formula; case; functional; remark; standard Gibbs energy change at 25 °C [kJ/mol]
the aqueous conversion of [Si(C2HO4)(OH)3(H2O)] (trigonal bipyramidal, singlet, ligand bound by 1 carboxyl O, protonated at carboxyl O) to [Si(C2HO4)(OH)3] (tetrahedral, singlet, ligand bound by 1 carboxyl O, protonated at carboxyl O); "balanced by liquid water; ligand, in any protonation state: oxalate"; ωB97M-V/SMD//B3LYP-D4 with 12 explicit outer waters and a learned potential's vibrations; "not checked against measurements; unsure by about 10 kJ/mol"; 8.0
aqueous conversion of [Cr(OH)2(H2O)3] (square pyramidal, quintet) to [Cr(OH)2(H2O)2] (square planar, quintet); balanced with H2O(l); PBE0-D3(BJ)/SMD//B3LYP-D4 with no outer waters; not checked against measurements; -12.7
aqueous conversion of HSO3⁻ (singlet, protonated at O) to HSO3⁻ (singlet, protonated at S); ligand, in any protonation state: sulfite; r²SCAN-D4/SMD//B3LYP-D4 with no outer waters; not checked against measurements; -10.5
the aqueous conversion of [B(HO2)(OH)3]⁻ (tetrahedral, singlet, ligand bound by 1 O, protonated at O) to [B(O2)(OH)2]⁻ (tetrahedral, singlet, ligand bound by 2 O); "balanced by liquid water; ligand, in any protonation state: peroxide"; r²SCAN-D4/SMD//B3LYP-D4 with no outer waters; not checked against measurements; 14.8
the aqueous conversion of [Ag(C3H4N2)(H2O)3]⁺ (roughly tetrahedral, singlet, ligand bound by 1 ring N, protonated at ring N) to [Ag(C3H4N2)(H2O)2]⁺ (T-shaped, singlet, ligand bound by 1 ring N, protonated at ring N); "balanced by liquid water; ligand, in any protonation state: pyrazole"; r²SCAN-D4/SMD//B3LYP-D4 with no outer waters; not checked against measurements; -6.9
the aqueous conversion of [RuF4(OH)2]²⁻ (octahedral, triplet) to [RuF4(OH)2]²⁻ (octahedral, singlet); -; r²SCAN-D4/SMD//B3LYP-D4 with no outer waters; not checked against measurements; 86.0
the aqueous conversion of [Ag(SO4)(H2O)3]⁻ (distorted tetrahedral, singlet, ligand bound by 1 sulfuryl O) to [Ag(SO4)(H2O)2]⁻ (T-shaped, singlet, ligand bound by 1 sulfuryl O); "balanced by liquid water; ligand, in any protonation state: sulfate"; LC-ωPBE-D3(BJ)/SMD//B3LYP-D4 with no outer waters; "not checked against measurements; a structure keeps a stray imaginary mode"; -3.7
the aqueous conversion of [Y(NH3)(OH)(H2O)6]²⁺ (dodecahedral, singlet) to [Y(NH3)(OH)(H2O)4]²⁺ (octahedral, singlet); balanced by liquid water; ωB97M-V/SMD//B3LYP-D4 with no outer waters; not checked against measurements; 5.9
the aqueous conversion of [RuF5(H2O)]²⁻ (octahedral, doublet) to [RuF5]²⁻ (square pyramidal, quartet); balanced by liquid water; LC-ωPBE-D3(BJ)/SMD//B3LYP-D4 with no outer waters; not checked against measurements; 31.5
aqueous conversion of [Cr(OH)(H2O)4]⁺ (square pyramidal, quintet) to [Cr(OH)(H2O)5]⁺ (octahedral, quintet); balanced with H2O(l); ωB97M-V/SMD//B3LYP-D4 with no outer waters; not checked against measurements; 6.0
aqueous conversion of [Ga(HCO3)(OH)(H2O)4]⁺ (octahedral, singlet, ligand bound by 1 O, protonated at O) to [Ga(HCO3)(OH)(H2O)3]⁺ (octahedral, singlet, ligand bound by 2 O, protonated at O); "balanced by liquid water; ligand, in any protonation state: carbonate"; ωB97M-V/SMD//B3LYP-D4 with no outer waters; not checked against measurements; 6.6
aqueous conversion of [Co(OH)2(H2O)4]⁺ (octahedral, singlet) to [Co(OH)2(H2O)4]⁺ (octahedral, quintet); -; ωB97M-V/SMD//B3LYP-D4 with 12 explicit outer waters and a learned potential's vibrations; "not checked against measurements; unsure by about 10 kJ/mol"; 25.0
aqueous conversion of [YF4(OH)(H2O)]²⁻ (octahedral, singlet) to [YF4(OH)(H2O)2]²⁻ (pentagonal bipyramidal, singlet); balanced with H2O(l); ωB97M-V/SMD//B3LYP-D4 with 12 explicit outer waters and a learned potential's vibrations; "not checked against measurements; unsure by about 10 kJ/mol"; 33.0
aqueous conversion of [Ag(C3H4N2)(OH)] (linear, singlet, ligand bound by 1 ring N, protonated at ring N) to [Ag(C3H3N2)(H2O)] (linear, singlet, ligand bound by 1 ring N); "balanced by liquid water; ligand, in any protonation state: pyrazole"; ωB97M-V/SMD//B3LYP-D4 with 12 explicit outer waters and a learned potential's vibrations; "not checked against measurements; unsure by about 10 kJ/mol"; 22.0
aqueous conversion of [Cu(CH4N2O)(H2O)2]⁺ (distorted T-shaped, singlet, ligand bound by 1 carbonyl O) to [Cu(CH4N2O)(H2O)3]⁺ (tetrahedral, singlet, ligand bound by 1 amide N); "balanced by liquid water; ligand, in any protonation state: urea"; PBE0-D3(BJ)/SMD//B3LYP-D4 with no outer waters; not checked against measurements; 17.7
the aqueous conversion of [Hf(C4H4O6)(H2O)6]²⁺ (square antiprismatic, singlet, ligand bound by 1 alcohol O and 1 carboxyl O, protonated at alcohol O and carboxyl O) to [Hf(C4H5O6)(OH)(H2O)6]²⁺ (dodecahedral, singlet, ligand bound by 1 carboxyl O, protonated at alcohol O ×2 and carboxyl O); "balanced by liquid water; ligand, in any protonation state: L-tartrate"; r²SCAN-D4/SMD//B3LYP-D4 with no outer waters; not checked against measurements; 16.7
aqueous conversion of [FeF2(H2O)4] (octahedral, quintet) to [FeF2(H2O)3] (square pyramidal, quintet); balanced with H2O(l); r²SCAN-D4/SMD//B3LYP-D4 with no outer waters; not checked against measurements; 3.1
aqueous conversion of [CrO(O2)2(OH)]⁻ (roughly pentagonal pyramidal, singlet, ligand bound by 4 O) to [CrO2(HO2)(O2)]⁻ (trigonal bipyramidal, singlet, ligand bound by 3 O, protonated at O); "balanced by liquid water; ligand, in any protonation state: peroxide"; PBE0-D3(BJ)/SMD//B3LYP-D4 with no outer waters; not checked against measurements; -0.7
aqueous conversion of [Ca(C2H4O7P2)(H2O)4]²⁻ (distorted pentagonal bipyramidal, singlet, ligand bound by 3 phosphoryl O, protonated at alcohol O) to [Ca(C2H4O7P2)(H2O)5]²⁻ (pentagonal bipyramidal, singlet, ligand bound by 2 phosphoryl O, protonated at alcohol O); "balanced by liquid water; ligand, in any protonation state: 1-hydroxyethane-1,1-diphosphonate"; r²SCAN-D4/SMD//B3LYP-D4 with no outer waters; not checked against measurements; 0.2
aqueous conversion of [Ni(HO2)2(H2O)4] (octahedral, triplet, ligand bound by 2 O, protonated at O ×2) to [Ni(HO2)2(H2O)3] (square pyramidal, triplet, ligand bound by 2 O, protonated at O ×2); "balanced by liquid water; ligand, in any protonation state: peroxide"; ωB97M-V/SMD//B3LYP-D4 with no outer waters; not checked against measurements; 9.4
aqueous conversion of [VO2(C3H2O4)(H2O)]⁻ (trigonal bipyramidal, singlet, ligand bound by 2 carboxyl O) to [VO2(C3H2O4)(H2O)2]⁻ (octahedral, singlet, ligand bound by 2 carboxyl O); "balanced by liquid water; ligand, in any protonation state: malonate"; ωB97M-V/SMD//B3LYP-D4 with 12 explicit outer waters and a learned potential's vibrations; "not checked against measurements; unsure by about 10 kJ/mol"; 17.0
aqueous conversion of [In(C4H5O6)(H2O)5]²⁺ (octahedral, singlet, ligand bound by 1 carboxyl O, protonated at alcohol O ×2 and carboxyl O) to [In(C4H5O6)(H2O)6]²⁺ (pentagonal bipyramidal, singlet, ligand bound by 1 carboxyl O, protonated at alcohol O ×2 and carboxyl O); "balanced by liquid water; ligand, in any protonation state: L-tartrate"; ωB97M-V/SMD//B3LYP-D4 with 12 explicit outer waters and a learned potential's vibrations; "not checked against measurements; unsure by about 10 kJ/mol"; 9.0
the aqueous conversion of [Ti(C2H7O7P2)(OH)(H2O)3]²⁺ (octahedral, singlet, ligand bound by 2 phosphoryl O, protonated at alcohol O and phosphoryl O ×3) to [Ti(C2H8O7P2)(OH)2(H2O)2]²⁺ (octahedral, singlet, ligand bound by 2 phosphoryl O, protonated at alcohol O and phosphoryl O ×4); "balanced by liquid water; ligand, in any protonation state: 1-hydroxyethane-1,1-diphosphonate"; ωB97M-V/SMD//B3LYP-D4 with no outer waters; not checked against measurements; 9.1
aqueous conversion of [Zn(C6H5N3)(H2O)5]²⁺ (octahedral, singlet, ligand bound by 1 ring N, protonated at ring N) to [Zn(C6H5N3)(H2O)4]²⁺ (trigonal bipyramidal, singlet, ligand bound by 1 ring N, protonated at ring N); "balanced by liquid water; ligand, in any protonation state: benzotriazole"; ωB97M-V/SMD//B3LYP-D4 with no outer waters; not checked against measurements; 11.6